First-principles data

cyclo[CH(O)CHCHCHCHCH]* + * → cyclo[CCH(O)CHCHCHCH]* + H* over Mo(111) / harmonic transition-state theory on rev-vdW-DF2 (remark: this method missed its lab check on barriers) / log10(k_f/s⁻¹) at 200 °C 7.2 / log10(k_f/s⁻¹) at 300 °C 8.3 / log10(k_f/s⁻¹) at 400 °C 9.0 / base-10 logarithm of the per-site reverse rate constant in s⁻¹ at 300 °C and unit coverages 5.0
Ru(0001), with a quarter layer of O in hcp hollows (2×2), surface O atom (bonded to 3 Ru, and to Si of the adsorbate; 0.2 Å above the adsorbate-free surface's top heavy atom) beside reacted SiH(NMe2)3 (split into C6H18N3Si (on O) and H (on Ru)), coverage 0.99 per nm² / RPBE ΔSCF on r2SCAN+rVV10 geometries (remark: its lab check passed, but had no case like this; other products may be lower) / binding energy E_b of the oxygen 1s level with respect to the Fermi energy after calibration to one experimental line 531.31 eV
Σ83 (735)[11-2] symmetric tilt grain boundary in fluorite NiSi2 / r2SCAN meta-GGA (remark: not checked against measurements) / interfacial work of separation 1.72 J m⁻²
amorphous SiO2 with a methylated surface, used as a model of SiOCH, having 2.8 Si-CH3 and 1.4 OH per square nanometer, reaction O-[C3H9Si]* + CoCp2 → O-Co(C5H5)* + [C3H9Si]C5H5 (CoCp2 = bis(cyclopentadienyl)cobalt) at a full inhibitor layer of (dimethylamino)trimethylsilane (bound by SiMe3(NMe2) + H* → SiC3H9* + C2H7N; 0.7 per nm²), 1.45 nm² periodic slab model / HSE06-D3(BJ)//r2SCAN+rVV10 (remark: not checked against measurements; one patch of a glass that a learned potential made; the slab may have a lower form) / reaction energy from the separated reactants to the adsorbed products 1.29 eV
monoclinic HfO2 (P21/c), Al on Hf's site next to interstitial H, net spin 1 μB at charge -1 and 0 μB at charge -2, in a metastable form at charge -2 / DD-r2SCAN (remark: one charge is never the lowest (negative U); a lower electronic state was found; depends on the cell's size; the host also self-traps holes; such values missed their lab check) / PL FWHM (0 K, hole capture, initial charge -2) 0.50 eV
InGaZnO4 (P2/m), (V_{Zn} + W_{In}) complex, cation-ordered cell, minimum-energy defect configuration for every charge state / HSE06 hybrid DFT (remark: the supercell may bias an open shell's anisotropy; not checked against measurements) / ε(+1/0) − E_VBM at ΔV/V = -1.5% (hydrostatic) 2.769 eV / ε(+1/0) − E_VBM at ΔV/V = +1.5% (hydrostatic) 2.793 eV / defect level E(+1/0) − E_v, (001) biaxial strain of -2% 2.995 eV / defect level E(+1/0) − E_v, (001) biaxial strain of +2% 2.585 eV / ε(+1/0) − E_VBM under [100] uniaxial stress at -1% strain 2.815 eV / ε(+1/0) − E_VBM under [100] uniaxial stress at +1% strain 2.746 eV
otherwise hydrogen-covered silicon (001)-(2×1) surface with SB steps in the nonrebonded configuration, reaction PH2* + H* → PH* + H2(g) (elimination from an adsorbed fragment; the group's H leaves with the other site's H, and its P atom bonds to that site) at two neighbouring atoms of a step's edge (Si-PH2 and Si-H), 4.73 nm² simulation cell / transition-state theory on HSE06-D3(BJ)//r2SCAN+rVV10 (remark: not checked against measurements) / log k (base 10, s⁻¹), 400 °C -3.5 / log k (base 10, s⁻¹), 600 °C 0.5 / log k (base 10, s⁻¹), 800 °C 3.0 / log k (base 10, s⁻¹), 1000 °C 4.8
[MoO2Cl2(OH)(H2O)]⁻ anion in water, singlet state, distorted octahedral geometry / ωB97M-V/SMD//B3LYP-D4 with no outer waters / smallest Wiberg bond order among the Mo–Cl bonds 0.37 / largest Mo–Cl Wiberg bond order 0.57 / lowest Wiberg bond index (WBI) among the molybdenum–oxo bonds 1.74 / WBI_max(Mo=O) 1.75 / Wiberg bond index (WBI) between Mo and the hydroxo ligand 0.75 / Wiberg bond index (WBI) of the Mo–water bond 0.15